Computed values

We ran r²SCAN on Li5NCl2 in R-3m and found that its electron mass (in the ab plane) is 0.53 m_e and its electron mass (along c) is 0.40 m_e. When Sr2Pt3O9 in I23 is calculated with r²SCAN, the magnetisation is 0.12 T and the spin polarisation at Fermi level is -93 %. We ran r²SCAN on BaAg8In4 in I4/mmm and found that its energy of formation is -0.11 eV/atom. We ran r²SCAN on La2Cu4AlGe3 in P-4m2 and found that its plasma frequency is 4.46 eV, its rms Fermi velocity is 6.19 ×10⁵ m/s, its resistivity times mean free path is 16.1 ×10⁻¹⁶ Ω m², its lowest plasma frequency is 3.44 eV, its highest plasma frequency is 4.90 eV and its resistivity times mean free path along best axis is 13.5 ×10⁻¹⁶ Ω m². We ran r²SCAN+rVV10 shifted to the HSE06 gap on CsSrHoCl6 in P312 and found that its refractive index at 589 nm (across c) is 1.62 and its refractive index at 589 nm (along c) is 1.61. When Ca3NiAl3Ge2 in P-62m is calculated with r²SCAN, the electrons per atom (filled shells, Ni 3d) is 8.9, the band centre from the Fermi level (filled shells, Ni 3d) is -1.53 eV, the electrons per atom (filled shells, Al 3p) is 2.5, the band centre from the Fermi level (filled shells, Al 3p) is -2.73 eV, the electrons per atom (filled shells, Ge 4s) is 1.5 and the band centre from the Fermi level (filled shells, Ge 4s) is -8.15 eV. We ran r²SCAN on LaAuIn5 in P4/mmm and found that its states at the Fermi level is 0.40 per eV per atom. When NiPd2Pt in P4/mmm is calculated with r²SCAN, the absorption of a small sphere in water (400 to 700 nm) is 14 μm²/μm³ and the absorption of a small sphere in water (700 to 1350 nm) is 2.7 μm²/μm³. We ran r²SCAN+rVV10 on Cs5SbO in Immm and found that its electrons per atom (filled shells, O 2p) is 5.4 and its band centre from the valence band top (filled shells, O 2p) is -1.67 eV. We ran r²SCAN on TlI-type AgCl and found that its distance to the next valence band is 0.03 eV. When RhPd2Pt in P4/mmm is calculated with r²SCAN, the mean interband ε2 from 800 to 2500 nm is 69. We ran r²SCAN on La2GdO3 in P-3m1 and found that its shear modulus is 71.2 GPa, its Young's modulus is 182 GPa, its Poisson ratio is 0.28, its density is 8.25 g/cm³, its hydrostatic bulk modulus is 135 GPa and its universal anisotropy index is 0.64. When BaCuO2 in Cmcm is calculated with r²SCAN shifted to the HSE06 gap, the refractive index at long wavelengths is 2.02, the electronic permittivity is 4.08, the refractive index at 589 nm is 2.09, the birefringence at long wavelengths is 0.168, the birefringence at 589 nm is 0.215 and the Abbe number is 16. When La6GeSe5 in C2/m is calculated with r²SCAN+rVV10, the mean Bader charge (La) is 1.56 e, the mean Bader charge (Ge) is -1.96 e and the mean Bader charge (Se) is -1.48 e. When YHfSi in P4/nmm is calculated with r²SCAN, the electrons per atom (filled shells, Y 4d) is 2.0, the band centre from the Fermi level (filled shells, Y 4d) is -1.75 eV, the electrons per atom (filled shells, Hf 5d) is 3.1, the band centre from the Fermi level (filled shells, Hf 5d) is -1.67 eV, the electrons per atom (filled shells, Si 3p) is 3.2 and the band centre from the Fermi level (filled shells, Si 3p) is -2.35 eV. When KGdZnS3 in Cmcm is calculated with r²SCAN+rVV10 shifted to the HSE06 gap, the onset of direct absorption at 1 per μm is 3.75 eV, the calculated onset above band gap is 0.17 eV, the onset of direct absorption at 10 per μm is 4.00 eV, the direct absorption at 589 nm is 0.00 per μm and the efficiency of an ideal solar cell 0.5 μm thick by direct absorption is 0.4 %.